First-principles data

[HSE06] β-silicon nitride, germanium incorporated on the silicon sublattice next to germanium incorporated on the silicon sublattice, charge -1, spin 1/2, about C1 symmetry, nucleus: Si with 4 N at 1.70 to 1.75 Å, 3.15 Å from the atom with the most spin (remark: this charge is never the stable one; the isotropic part lacks core polarization): isotropic ²⁹Si hyperfine coupling a = -20.2 MHz, axial ²⁹Si hyperfine coupling b (A∥ = a + 2b) = -1.09 MHz
[HSE06] 4H-silicon carbide, vanadium incorporated on the silicon sublattice next to a carbon vacancy defect, 4H polytype, charge +1, spin 1, on the hexagonal site of C and the hexagonal site of Si, about C3v symmetry, nucleus: Si with 4 C at 1.86 to 1.90 Å, 3.09 Å from the atom with the most spin, mean of 6 alike (remark: the isotropic part lacks core polarization): isotropic ²⁹Si hyperfine coupling a = -12.3 MHz, axial ²⁹Si hyperfine coupling b (A∥ = a + 2b) = -0.65 MHz
[r2SCAN on HSE06 geometries] quartz (silicon dioxide) [P3₂21], sulfur incorporated on the oxygen sublattice next to an oxygen vacancy defect, charge +1, spin 1/2, about C1 symmetry, nucleus: Si with 3 O at 1.61 to 1.62 Å and 1 S at 2.10 Å, 3.45 Å from the atom with the most spin (remark: this charge is never the stable one; the isotropic part lacks core polarization): isotropic ²⁹Si hyperfine coupling a = -32.7 MHz, axial ²⁹Si hyperfine coupling b (A∥ = a + 2b) = -2.28 MHz
[PBEsol on HSE06 geometries] diamond cubic Si [Fd-3m], Pt on Si's site next to S on Si's site, charge -1, spin 1/2, about Cs symmetry, nucleus: Si with 4 Si at 2.36 to 2.39 Å, 4.03 Å from the atom with the most spin, mean of 2 alike (remark: this charge is never the stable one; rough, as it's sensitive to the k-mesh; the isotropic part lacks core polarization): isotropic ²⁹Si hyperfine coupling a = -4.30 MHz, axial ²⁹Si hyperfine coupling b (A∥ = a + 2b) = -2.10 MHz